LDA+U run on vanadium sulfide (VS2) in Pa-3, moments at tetrahedral angles finished: largest atomic spin magnetic moment = 2.187 μ_B, relative energy (FM start = 0) = 98.82 meV per V atom
PBEsol+SOC run on rhombohedral FeBiO3 in R3c, -2% equibiaxial strain in (11-20) finished: largest atomic spin magnetic moment = 3.611 μ_B, maximum absolute m_orb over all atomic sites = 0.025 μ_B; vs experimental value: unstrained FeBiO3 (perovskite, R3c): ordered moment 3.7 μB (for Fe, neutron diffraction)